Relaxed structures from a DFT study of La on Pt's site at the top of the slip by 1/6[11-2] on (111) in Pt (Fm-3m)

They can include metastable forms and reference structures, such as a clean host or a free molecule. Learned potentials proposed many of the starting structures, and made any amorphous part.

A guest at one site (LaPt119), relaxed in r2SCAN with the slip held:
120
Lattice="8.3613 -4.8274 0 0 9.6548 0 -0.1672 1.5126 22.8473" pbc="T T T"
Pt 5.574 -1.609 1.083
Pt 1.393 0.804 1.085
Pt 4.18 0.804 1.084
Pt 6.969 0.805 1.079
Pt 0.002 3.218 1.085
Pt 2.787 3.218 1.084
Pt 5.572 3.217 1.082
Pt 1.394 5.633 1.082
Pt 4.181 5.633 1.083
Pt 6.967 5.632 1.082
Pt -0.001 8.045 1.081
Pt 2.787 8.047 1.085
Pt 6.989 -0.815 3.34
Pt 5.574 1.601 3.347
Pt 4.172 4.025 3.349
Pt 6.947 4.012 3.338
Pt 0.001 6.437 3.349
Pt 2.787 6.46 3.341
Pt 1.387 8.856 3.35
Pt 4.187 -0.8 3.351
Pt 0.001 1.603 3.35
Pt 2.787 1.607 3.354
Pt 1.402 4.025 3.351
Pt 5.573 6.437 3.351
Pt 6.981 -2.423 5.621
Pt 2.786 0.001 5.622
Pt 5.606 -0.018 5.587
Pt 1.396 2.411 5.622
Pt 4.175 2.409 5.617
Pt 6.956 2.404 5.615
Pt 0.018 4.824 5.621
Pt 5.558 4.824 5.617
Pt 2.787 4.862 5.59
Pt 1.389 7.257 5.621
Pt 4.186 7.257 5.623
Pt -0.032 9.638 5.587
Pt 5.59 -1.604 7.881
Pt 1.372 0.79 7.876
Pt 4.196 0.792 7.873
Pt 6.981 0.793 7.872
Pt 0.024 3.207 7.912
Pt 2.786 3.235 7.875
Pt 5.553 3.208 7.892
Pt 1.402 5.642 7.883
Pt 4.175 5.649 7.876
Pt 6.956 5.625 7.878
Pt -0.016 8.042 7.876
Pt 2.787 8.068 7.909
Pt 8.267 -3.262 10.211
Pt 4.244 -0.835 10.216
Pt 7.002 -0.821 10.196
Pt 5.662 1.586 10.179
Pt 6.936 4.002 10.183
Pt 1.397 4.094 10.224
Pt 4.204 4.109 10.183
Pt 0.011 6.421 10.185
Pt 2.791 6.474 10.196
Pt 5.563 6.453 10.187
Pt 1.314 8.793 10.206
La 2.777 1.606 10.334
Pt 8.235 -1.722 12.549
Pt 6.834 0.685 12.548
Pt 5.348 3.088 12.526
Pt 8.149 3.109 12.537
Pt 6.768 5.501 12.539
Pt 2.625 7.992 12.545
Pt 5.459 -1.744 12.558
Pt 1.159 0.669 12.623
Pt 1.22 5.6 12.561
Pt 4.012 5.576 12.55
Pt 4.111 0.632 12.677
Pt 2.602 3.247 12.68
Pt 6.821 3.937 14.84
Pt 8.187 -3.293 14.876
Pt 4.004 -0.942 14.905
Pt 6.779 -0.886 14.858
Pt 2.617 1.512 14.876
Pt 5.417 1.537 14.889
Pt 8.19 1.524 14.859
Pt 1.187 3.939 14.909
Pt 4.039 3.924 14.892
Pt 2.623 6.314 14.859
Pt 5.416 6.331 14.86
Pt 1.241 8.735 14.875
Pt 6.796 -2.5 17.129
Pt 2.62 -0.099 17.145
Pt 5.398 -0.092 17.14
Pt 8.176 -0.087 17.139
Pt 1.224 2.318 17.148
Pt 4.009 2.315 17.149
Pt 6.806 2.331 17.126
Pt 2.619 4.722 17.144
Pt 5.423 4.729 17.128
Pt 8.206 4.737 17.125
Pt 1.232 7.135 17.129
Pt 4.014 7.125 17.138
Pt 5.406 -1.706 19.396
Pt 8.19 -1.703 19.401
Pt 1.226 0.708 19.402
Pt 4.011 0.708 19.407
Pt 6.798 0.713 19.396
Pt 2.618 3.121 19.41
Pt 5.409 3.124 19.397
Pt 8.197 3.123 19.388
Pt 1.226 5.535 19.4
Pt 4.016 5.531 19.398
Pt 6.804 5.537 19.39
Pt 2.621 7.943 19.399
Pt 8.192 -3.315 21.663
Pt 4.014 -0.903 21.664
Pt 6.8 -0.899 21.664
Pt 2.619 1.51 21.67
Pt 5.408 1.513 21.663
Pt 8.194 1.514 21.661
Pt 1.224 3.927 21.67
Pt 4.016 3.926 21.667
Pt 6.802 3.927 21.658
Pt 2.621 6.339 21.666
Pt 5.408 6.34 21.661
Pt 1.225 8.752 21.661

A guest at one site (LaPt119), relaxed in r2SCAN with the slip held:
120
Lattice="8.3613 -4.8274 0 0 9.6548 0 -0.1672 1.5126 22.8473" pbc="T T T"
Pt 5.59 -1.618 1.062
Pt 1.393 0.803 1.085
Pt 4.18 0.8 1.073
Pt 6.968 0.806 1.071
Pt 0.005 3.22 1.074
Pt 2.782 3.219 1.074
Pt 5.558 3.209 1.061
Pt 1.394 5.649 1.063
Pt 4.18 5.632 1.072
Pt 6.969 5.627 1.075
Pt -0.004 8.05 1.073
Pt 2.791 8.049 1.074
Pt 4.21 -0.821 3.315
Pt 6.982 -0.808 3.343
Pt 5.565 1.598 3.343
Pt 4.167 4.02 3.343
Pt 6.938 4.007 3.314
Pt 1.394 4.055 3.316
Pt -0.003 6.45 3.343
Pt 5.583 6.427 3.344
Pt 2.791 6.451 3.343
Pt 0.002 1.607 3.352
Pt 2.784 1.607 3.351
Pt 1.393 8.853 3.352
Pt 6.976 -2.417 5.628
Pt 2.805 -0.011 5.608
Pt 5.578 -0.006 5.607
Pt 1.392 2.434 5.61
Pt 4.172 2.409 5.623
Pt 6.963 2.414 5.605
Pt 0.002 4.833 5.608
Pt 2.785 4.832 5.608
Pt 5.571 4.823 5.606
Pt 1.394 7.248 5.626
Pt 4.187 7.24 5.608
Pt -0.018 9.646 5.609
Pt 5.558 -1.596 7.893
Pt 4.239 0.816 7.902
Pt 6.969 0.805 7.88
Pt 5.587 3.227 7.884
Pt -0.041 3.266 7.912
Pt 2.824 3.262 7.906
Pt 1.396 5.612 7.893
Pt 4.18 5.632 7.881
Pt 6.907 5.646 7.905
Pt -0.018 7.987 7.904
Pt 2.808 7.986 7.907
La 1.397 0.805 8.064
Pt 4.129 -0.772 10.217
Pt 6.908 -0.778 10.22
Pt 5.647 1.65 10.199
Pt 1.395 3.96 10.222
Pt 7.01 4.047 10.203
Pt 4.251 4.063 10.202
Pt 0.007 6.359 10.211
Pt 2.779 6.37 10.22
Pt 5.508 6.481 10.209
Pt 8.228 -3.164 10.335
Pt 2.93 1.69 10.332
Pt 1.376 8.712 10.334
Pt 5.446 -1.728 12.558
Pt 8.204 -1.651 12.605
Pt 1.234 0.713 12.558
Pt 4.014 0.665 12.602
Pt 6.787 0.725 12.564
Pt 2.583 3.144 12.605
Pt 5.364 3.097 12.551
Pt 8.171 3.132 12.574
Pt 4.021 5.514 12.565
Pt 6.798 5.512 12.575
Pt 1.226 5.58 12.56
Pt 2.672 7.929 12.602
Pt 8.195 -3.314 14.861
Pt 4.026 -0.911 14.879
Pt 6.8 -0.893 14.868
Pt 2.612 1.509 14.87
Pt 5.401 1.514 14.864
Pt 8.191 1.52 14.86
Pt 1.224 3.944 14.883
Pt 4.013 3.921 14.866
Pt 6.792 3.921 14.861
Pt 2.627 6.335 14.866
Pt 5.414 6.334 14.86
Pt 1.227 8.753 14.858
Pt 6.803 -2.509 17.125
Pt 2.616 -0.098 17.127
Pt 5.406 -0.096 17.126
Pt 8.193 -0.093 17.13
Pt 1.223 2.317 17.131
Pt 4.009 2.316 17.127
Pt 6.8 2.318 17.119
Pt 2.621 4.73 17.129
Pt 5.41 4.73 17.121
Pt 8.196 4.732 17.121
Pt 1.228 7.145 17.121
Pt 4.017 7.141 17.125
Pt 5.406 -1.704 19.386
Pt 8.192 -1.706 19.395
Pt 1.226 0.707 19.393
Pt 4.012 0.709 19.388
Pt 6.799 0.71 19.384
Pt 2.621 3.121 19.394
Pt 5.409 3.123 19.382
Pt 8.196 3.121 19.383
Pt 1.226 5.534 19.389
Pt 4.015 5.535 19.384
Pt 6.802 5.536 19.386
Pt 2.619 7.948 19.386
Pt 5.408 1.514 21.649
Pt 8.194 1.512 21.65
Pt 6.801 3.927 21.648
Pt 5.407 6.341 21.65
Pt 8.193 -3.314 21.657
Pt 4.013 -0.901 21.65
Pt 6.8 -0.9 21.655
Pt 2.619 1.512 21.658
Pt 1.226 3.924 21.658
Pt 4.014 3.926 21.653
Pt 2.621 6.338 21.651
Pt 1.226 8.753 21.654

A guest at one site (LaPt119), relaxed in r2SCAN with the slip held:
120
Lattice="8.3613 -4.8274 0 0 9.6548 0 -0.1672 1.5126 22.8473" pbc="T T T"
Pt 4.226 0.779 1.03
Pt 6.923 5.607 1.03
Pt 1.393 5.683 1.032
Pt 5.588 -1.626 1.075
Pt 1.394 0.805 1.053
Pt 6.989 0.801 1.075
Pt 0.001 3.217 1.054
Pt 2.786 3.217 1.054
Pt 5.56 3.202 1.075
Pt 4.159 5.629 1.075
Pt -0.008 8.066 1.073
Pt 2.795 8.066 1.073
Pt 8.323 -3.24 3.288
Pt 4.2 -0.811 3.347
Pt 2.826 1.587 3.288
Pt 5.59 1.595 3.348
Pt 6.948 4.016 3.347
Pt 1.393 4.067 3.29
Pt 5.559 6.423 3.348
Pt 0.003 6.457 3.348
Pt 2.784 6.457 3.348
Pt 6.984 -0.813 3.359
Pt 4.164 4.014 3.359
Pt 1.393 8.868 3.357
Pt 6.909 -2.415 5.641
Pt 2.816 -0.049 5.639
Pt 5.576 -0.001 5.641
La 1.393 2.414 5.647
Pt 4.239 2.413 5.64
Pt 6.968 2.413 5.641
Pt 5.573 4.826 5.64
Pt -0.028 4.878 5.644
Pt 2.816 4.879 5.643
Pt 1.394 7.243 5.641
Pt 4.181 7.242 5.641
Pt -0.03 9.604 5.639
Pt 5.559 -1.596 7.932
Pt 4.167 0.813 7.918
Pt 6.949 0.812 7.934
Pt 5.588 3.23 7.931
Pt 1.394 5.618 7.922
Pt 4.199 5.637 7.932
Pt 6.982 5.64 7.916
Pt 0.004 8.026 7.932
Pt 2.785 8.026 7.932
Pt 1.395 0.758 7.988
Pt -0.039 3.244 7.994
Pt 2.823 3.24 7.994
Pt 4.145 -0.801 10.229
Pt 0.005 1.613 10.242
Pt 2.786 1.614 10.245
Pt 5.557 1.633 10.23
Pt 1.395 4.02 10.25
Pt 7.001 4.028 10.222
Pt -0.013 6.405 10.232
Pt 2.799 6.408 10.231
Pt 5.593 6.459 10.224
Pt 6.903 -0.775 10.279
Pt 4.245 4.058 10.275
Pt 1.389 8.785 10.276
Pt 5.408 -1.71 12.57
Pt 8.196 -1.704 12.566
Pt 1.231 0.709 12.564
Pt 4.019 0.702 12.563
Pt 6.8 0.716 12.582
Pt 2.62 3.12 12.569
Pt 5.405 3.119 12.579
Pt 8.191 3.126 12.57
Pt 1.222 5.541 12.568
Pt 4.007 5.536 12.581
Pt 6.799 5.535 12.555
Pt 2.625 7.944 12.58
Pt 8.194 -3.316 14.853
Pt 4.019 -0.903 14.857
Pt 6.806 -0.903 14.86
Pt 2.62 1.511 14.855
Pt 5.407 1.511 14.86
Pt 8.194 1.517 14.861
Pt 1.225 3.929 14.858
Pt 4.008 3.924 14.864
Pt 6.797 3.928 14.856
Pt 2.618 6.341 14.862
Pt 5.408 6.337 14.857
Pt 1.226 8.756 14.858
Pt 6.801 -2.511 17.114
Pt 2.62 -0.097 17.113
Pt 5.408 -0.097 17.113
Pt 8.193 -0.095 17.119
Pt 1.227 2.317 17.115
Pt 4.013 2.316 17.115
Pt 6.8 2.318 17.116
Pt 2.62 4.732 17.119
Pt 5.407 4.731 17.114
Pt 8.194 4.731 17.112
Pt 1.226 7.146 17.116
Pt 4.014 7.144 17.116
Pt 5.406 -1.705 19.375
Pt 8.194 -1.706 19.375
Pt 1.226 0.709 19.377
Pt 4.013 0.707 19.374
Pt 6.8 0.708 19.378
Pt 2.62 3.121 19.376
Pt 5.408 3.123 19.376
Pt 8.193 3.123 19.376
Pt 1.226 5.534 19.375
Pt 4.014 5.535 19.378
Pt 6.801 5.535 19.374
Pt 2.62 7.95 19.376
Pt 8.186 -3.311 21.639
Pt 4.013 -0.901 21.647
Pt 6.799 -0.908 21.64
Pt 2.628 1.516 21.64
Pt 5.429 1.5 21.633
Pt 8.201 1.517 21.641
Pt 1.226 3.925 21.639
Pt 4.015 3.919 21.64
Pt 6.801 3.927 21.647
Pt 2.613 6.344 21.641
Pt 5.385 6.328 21.633
Pt 1.226 8.778 21.632

A guest at one site (LaPt119), relaxed in r2SCAN with the slip held:
120
Lattice="8.3613 -4.8274 0 0 9.6548 0 -0.1672 1.5126 22.8473" pbc="T T T"
Pt 1.353 0.782 1.01
Pt 4.221 0.782 1.01
Pt 2.787 3.265 1.011
Pt 5.592 -1.616 1.072
Pt 6.983 0.792 1.072
Pt 0.015 3.21 1.084
Pt 5.559 3.211 1.084
Pt 8.343 3.211 1.072
Pt 6.953 5.62 1.072
Pt 1.396 5.651 1.073
Pt 4.178 5.652 1.072
Pt 2.787 8.061 1.082
Pt 8.303 -3.219 3.37
Pt 4.212 -0.856 3.368
Pt 6.969 -0.804 3.369
La 2.787 1.608 3.359
Pt 5.632 1.608 3.369
Pt 6.966 4.023 3.369
Pt 1.365 4.075 3.372
Pt 4.208 4.074 3.371
Pt -0.001 6.437 3.37
Pt 2.787 6.438 3.371
Pt 5.575 6.436 3.371
Pt 1.363 8.799 3.37
Pt 6.955 -2.4 5.664
Pt 2.787 -0.043 5.718
Pt 5.56 0.008 5.651
Pt 1.357 2.434 5.72
Pt 4.217 2.435 5.718
Pt 6.981 2.426 5.663
Pt -0.017 4.834 5.665
Pt 2.787 4.812 5.654
Pt 5.592 4.834 5.664
Pt 1.397 7.222 5.664
Pt 4.178 7.223 5.664
Pt 0.014 9.662 5.651
Pt 5.556 -1.605 7.929
Pt 1.394 0.804 7.948
Pt 4.18 0.805 7.948
Pt 6.955 0.82 7.929
Pt 2.787 3.219 7.95
Pt 1.387 5.613 7.931
Pt 4.188 5.614 7.93
Pt 6.981 5.647 7.928
Pt 0.019 8.049 7.928
Pt -0.042 3.242 7.975
Pt 5.615 3.242 7.972
Pt 2.787 7.996 7.972
Pt 4.173 -0.808 10.233
Pt 6.946 -0.791 10.243
Pt -0.001 1.616 10.234
Pt 2.786 1.611 10.233
Pt 5.574 1.617 10.235
Pt 1.385 4.019 10.236
Pt 4.189 4.019 10.236
Pt 6.988 4.032 10.239
Pt 0.001 6.436 10.224
Pt 2.79 6.414 10.243
Pt 5.576 6.435 10.224
Pt 1.4 8.847 10.233
Pt 5.411 -1.708 12.556
Pt 8.198 -1.708 12.562
Pt 1.226 0.708 12.556
Pt 4.016 0.708 12.558
Pt 6.803 0.706 12.56
Pt 2.621 3.123 12.559
Pt 5.404 3.121 12.564
Pt 8.19 3.122 12.557
Pt 1.226 5.539 12.56
Pt 4.01 5.538 12.562
Pt 6.796 5.535 12.558
Pt 2.62 7.951 12.562
Pt 8.194 -3.316 14.847
Pt 4.014 -0.902 14.845
Pt 6.801 -0.901 14.846
Pt 2.62 1.511 14.848
Pt 5.407 1.512 14.847
Pt 8.193 1.514 14.844
Pt 1.226 3.927 14.849
Pt 4.014 3.927 14.85
Pt 6.8 3.927 14.846
Pt 2.619 6.341 14.849
Pt 5.407 6.34 14.845
Pt 1.226 8.754 14.845
Pt 6.8 -2.51 17.102
Pt 2.62 -0.095 17.104
Pt 5.406 -0.098 17.102
Pt 8.194 -0.097 17.104
Pt 1.226 2.318 17.103
Pt 4.014 2.317 17.103
Pt 6.801 2.317 17.102
Pt 2.62 4.73 17.103
Pt 5.407 4.731 17.105
Pt 8.195 4.73 17.102
Pt 1.225 7.145 17.102
Pt 4.014 7.145 17.102
Pt 5.406 -1.706 19.37
Pt 8.193 -1.712 19.364
Pt 1.22 0.712 19.363
Pt 4.02 0.711 19.363
Pt 6.821 0.696 19.356
Pt 2.62 3.121 19.363
Pt 5.408 3.115 19.364
Pt 8.194 3.122 19.37
Pt 1.232 5.539 19.364
Pt 4.007 5.539 19.364
Pt 6.78 5.524 19.356
Pt 2.62 7.973 19.356
Pt 8.151 -3.339 21.6
Pt 4.021 -0.883 21.644
Pt 6.814 -0.916 21.645
Pt 2.62 1.512 21.624
Pt 5.451 1.488 21.599
Pt 1.227 3.926 21.624
Pt 4.013 3.926 21.624
Pt 6.787 3.911 21.644
Pt -0.147 6.338 21.645
Pt 5.387 6.338 21.645
Pt 2.62 6.39 21.6
Pt 1.218 8.772 21.644

A guest at one site (LaPt119), relaxed in r2SCAN with the slip held:
120
Lattice="8.3613 -4.8274 0 0 9.6548 0 -0.1672 1.5126 22.8473" pbc="T T T"
Pt 5.574 -1.609 1.093
Pt 8.331 -1.557 1.097
La 1.394 0.807 1.09
Pt 4.24 0.804 1.093
Pt 6.968 0.804 1.093
Pt 5.574 3.218 1.093
Pt 8.332 3.166 1.091
Pt 2.817 3.27 1.096
Pt 1.393 5.632 1.094
Pt 4.181 5.632 1.094
Pt 6.908 5.631 1.094
Pt 2.816 7.994 1.091
Pt 8.324 -3.197 3.449
Pt 4.166 -0.796 3.379
Pt 6.95 -0.797 3.392
Pt 2.824 1.63 3.449
Pt 5.587 1.622 3.39
Pt 1.394 4.008 3.382
Pt 4.198 4.03 3.392
Pt 6.982 4.03 3.379
Pt 0.002 6.418 3.392
Pt 2.786 6.418 3.392
Pt 5.561 6.449 3.391
Pt 1.393 8.805 3.448
Pt 6.926 -2.388 5.705
Pt 2.786 0 5.681
Pt 5.561 0.017 5.66
Pt 1.393 2.413 5.682
Pt 4.223 2.439 5.704
Pt 6.986 2.417 5.66
Pt -0.007 4.808 5.662
Pt 2.795 4.808 5.662
Pt 5.588 4.844 5.66
Pt 1.394 7.19 5.704
Pt 4.162 7.245 5.661
Pt 0.001 9.654 5.681
Pt 5.551 -1.596 7.941
Pt 1.393 0.806 7.938
Pt 4.181 0.813 7.934
Pt 6.968 0.804 7.926
Pt -0.008 3.214 7.936
Pt 2.795 3.214 7.936
Pt 5.597 3.232 7.94
Pt 1.393 5.606 7.941
Pt 4.181 5.632 7.926
Pt 6.968 5.64 7.934
Pt 0.008 8.041 7.933
Pt 2.779 8.041 7.934
Pt 4.18 -0.804 10.219
Pt 6.967 -0.806 10.224
Pt -0.002 1.61 10.226
Pt 2.788 1.611 10.225
Pt 5.576 1.607 10.22
Pt 1.394 4.024 10.222
Pt 4.182 4.023 10.223
Pt 6.968 4.021 10.218
Pt 0 6.436 10.221
Pt 2.787 6.437 10.221
Pt 5.573 6.434 10.221
Pt 1.393 8.854 10.223
Pt 5.41 -1.706 12.546
Pt 4.015 0.707 12.545
Pt 6.802 0.71 12.547
Pt 2.618 3.121 12.549
Pt 5.404 3.122 12.546
Pt 8.193 3.122 12.544
Pt 1.226 5.537 12.548
Pt 4.012 5.536 12.548
Pt 6.799 5.535 12.545
Pt 2.622 7.949 12.545
Pt 8.195 -1.705 12.55
Pt 1.227 0.705 12.552
Pt 8.194 -3.315 14.834
Pt 4.014 -0.902 14.833
Pt 6.803 -0.902 14.835
Pt 2.62 1.512 14.834
Pt 5.407 1.513 14.833
Pt 8.193 1.514 14.834
Pt 1.226 3.927 14.835
Pt 4.011 3.925 14.835
Pt 6.8 3.925 14.833
Pt 2.621 6.341 14.835
Pt 5.407 6.34 14.834
Pt 1.226 8.755 14.835
Pt 6.8 -2.518 17.091
Pt 2.627 -0.093 17.091
Pt 5.428 -0.11 17.083
Pt 8.2 -0.092 17.092
Pt 1.226 2.317 17.091
Pt 4.014 2.31 17.09
Pt 6.8 2.317 17.097
Pt 2.614 4.735 17.091
Pt 5.386 4.718 17.083
Pt 8.187 4.735 17.091
Pt 4.014 7.144 17.098
Pt 1.226 7.17 17.082
Pt 8.194 -1.706 19.349
Pt 1.226 0.709 19.349
Pt 4.056 0.684 19.323
Pt 2.62 3.122 19.349
Pt 6.758 5.511 19.324
Pt 1.226 5.585 19.324
Pt 5.42 -1.722 19.368
Pt 6.819 0.705 19.368
Pt 5.394 3.106 19.368
Pt 8.187 3.14 19.367
Pt 3.994 5.532 19.368
Pt 2.627 7.967 19.367
Pt 8.155 -3.339 21.583
Pt 4.032 -0.907 21.641
Pt 2.659 1.488 21.583
Pt 5.422 1.501 21.641
Pt 8.196 1.532 21.642
Pt 6.782 3.92 21.641
Pt 1.226 3.97 21.582
Pt 5.393 6.329 21.642
Pt 2.617 6.36 21.642
Pt 6.816 -0.908 21.655
Pt 3.998 3.919 21.653
Pt 1.226 8.768 21.652
